compound; system; method; result
gas-phase insertion Si(CH3)3(N(CH3)2) + GeH2 → CH3GeH2Si(CH3)2N(CH3)CH3; -; ωB97X-D3(BJ); "distance between the Si and C atoms of the reacting bond in the first reactant 1.87 Å; first-reactant Mayer bond order for the Si–C bond that undergoes reaction 1.13; first reactant's Hirshfeld charge on silicon 0.41 e"
transition state of the gas-phase ligand exchange B(CH3)3 + Si(CH3)3(N(CH3)2) → B(CH3)2(N(CH3)2) + Si(CH3)4; singlet path; ωB97X-D3(BJ); "distance between the Si and C atoms of the bond being made 2.09 Å; Si–C Mayer bond order (forming bond) 0.76"
the transition state of the gas-phase ligand exchange SiH(CH3)3 + SiH3N(CH3)2 → SiH(CH3)2(N(CH3)2) + SiH3CH3; singlet path; ωB97X-D3(BJ); "distance between the Si and C atoms of the bond being made 2.32 Å; Si–C Mayer bond order (forming bond) 0.48"
gas-phase ligand exchange between SiHCl(CH₃)₂ and Al(CH₃)₃ to form SiH(CH₃)₃ and Al(CH₃)₂Cl; -; ωB97X-D3(BJ); "distance between the newly bonded Si and C atoms in the first product 1.87 Å; Mayer bond order between the newly bonded Si and C atoms in the first product 1.11; charge on Si in the first product from Hirshfeld population analysis 0.36 e; Al-Cl bond length in the second product (bond formed by the reaction) 2.11 Å; MBO(Al–Cl) for the new bond in the second product 1.14; Hirshfeld charge at the Al center of the second product 0.58 e"
transition state of the gas-phase protolysis SiH(CH3)3 + CH3C(O)OH → SiH(CH3)2(OC(CH3)(O)) + CH4; singlet path; ωB97X-D3(BJ); "bond-breaking Si···C distance 2.13 Å; Si–C Mayer BO (bond being broken) 0.67; bond-breaking H···O distance 1.30 Å; H–O Mayer BO (bond being broken) 0.41; distance between the Si and O atoms of the bond being made 2.03 Å; Si–O Mayer bond order (forming bond) 0.55"
product complex of the gas-phase reaction Hf(CH3O)(MeCp)2(CH3) + SiH(NH2)3 → HfH(CH3O)(MeCp)(CH3) + Si(NH2)3(cyclo[C(CH3)CHCHCHCH]); "singlet; second reactant: a molecular model of a hydride on nitride; surface modeled: silicon nitride"; ωB97X-D3(BJ); "Si-C bond distance (bond that forms during the reaction) 1.90 Å; Mayer bond order of the Si–C bond formed in the reaction 0.91"
Si(CH₃)(OCH₃)₃ + CH₃OH → Si(OCH₃)₄ + CH₄ (gas-phase protonolysis); -; ωB97X-D3(BJ); "distance between the Si and C atoms of the reacting bond in the first reactant 1.85 Å; first-reactant Mayer bond order for the Si–C bond that undergoes reaction 1.17; first reactant's Hirshfeld charge on silicon 0.51 e; internuclear distance of the reacting H–O bond in the second reactant 0.96 Å; Mayer's bond order for the reacting hydrogen-oxygen bond in the second-listed reactant 0.98"
first intermediate in the aqueous cleavage of the Si-C bond of SiF3-C6H5 (a cluster model of a low-k film, as made or after a plasma) by HF2⁻; "3 further explicit waters, etchant at 1 mol/L, associative path; at this point: adduct"; B3LYP-D4/C-PCM; length of the Si–C bond to the leaving group 1.871 Å
first transition state in the aqueous cleavage of the Si-C bond of Si(OSiH3)(OH)2-CH3 (a cluster model of a low-k organosilicate) by OH⁻ with N(CH3)4⁺; "3 further explicit waters, etchant at 1 mol/L, its parts already together, associative path; at this point: Si-O forms"; B3LYP-D4/C-PCM; "length of the Si–C bond to the leaving group 1.865 Å; imaginary frequency (absolute value) 169 cm-1; internuclear distance of the nascent Si–O bond 2.363 Å; angle of the bond being formed to the leaving-group bond 83 deg"
first transition state in the aqueous cleavage of the Si-C bond of Si(OH)2F-CH3 (a cluster model of a low-k organosilicate) by HF with H3O⁺; "3 further explicit waters, etchant at 1 mol/L, its parts already together, associative path; at this point: Si-F forms and H transfer"; B3LYP-D4/C-PCM; "length of the Si–C bond to the leaving group 1.850 Å; imaginary frequency (absolute value) 152 cm-1; internuclear distance of the nascent Si–F bond 2.208 Å; angle of the bond being formed to the leaving-group bond 84 deg"
gas-phase reaction between Si(CH₃)₄ and GeH₂ yielding the insertion product CH₃GeH₂Si(CH₃)₂CH₃; -; ωB97X-D3(BJ); "distance in the product between the formerly bonded Si and C atoms 3.57 Å; MBO of the broken Si–C bond in the product 0.00; newly formed Si–Ge bond distance in the product 2.37 Å; Mayer bond order (MBO) of the newly formed Si–Ge bond in the product 0.94; newly formed Ge–C bond distance in the product 1.96 Å; Mayer bond order (MBO) of the newly formed Ge–C bond in the product 1.06"
intermediate of the gas-phase reaction Hf(CH3)2Cp2 + SiCl(OSiH3)3 → Hf(CH3)2CpCl + Si(OSiH3)3(cyclo[CHCHCHCHCH]); "singlet, whose only reacting bonds are the old Hf-C and the new Si-C; second reactant: a molecular model of a chloride; surface modeled: silica"; ωB97X-D3(BJ); "Si-C bond distance (bond that forms during the reaction) 1.92 Å; Mayer bond order of the Si–C bond formed in the reaction 0.78"
reactant complex of the gas-phase reaction Ru(C2H5)Cp(CO)2 + Si(OH)3(Si(OH)3) → Ru(Si(OH)3)Cp(CO)2 + Si(OH)3(CH2CH3); "singlet; second reactant: a molecular model of an oxygen vacancy, which is an Si-Si bond; surface modeled: silica"; ωB97X-D3(BJ); "Si-C bond distance (bond that forms during the reaction) 3.66 Å; Mayer bond order of the Si–C bond formed in the reaction 0.04"
intermediate in the aqueous cleavage of the Si-C bond of SiF3-CH=CH2 (a cluster model of a low-k film, as made or after a plasma) by HF; "3 further explicit waters, etchant at 1 mol/L, associative path; at this point: adduct"; B3LYP-D4/C-PCM; length of the Si–C bond to the leaving group 1.862 Å
transition state of the gas-phase ligand exchange SiH(CH3)2(N(CH3)2) + BH3 → SiH2(CH3)(N(CH3)2) + BH2CH3; singlet path; ωB97X-D3(BJ); "bond-breaking Si···C distance 1.98 Å; Si–C Mayer BO (bond being broken) 0.78; bond-breaking B···H distance 1.21 Å; B–H Mayer BO (bond being broken) 0.77; distance between the Si and H atoms of the bond being made 2.08 Å; Si–H Mayer bond order (forming bond) 0.14"
first intermediate in the aqueous cleavage of the Si-C bond of SiF3-C(SiH3)3 (a cluster model of SiC or SiCO) by HF2⁻; "3 further explicit waters, etchant at 1 mol/L, associative path; at this point: adduct"; B3LYP-D4/C-PCM; length of the Si–C bond to the leaving group 1.879 Å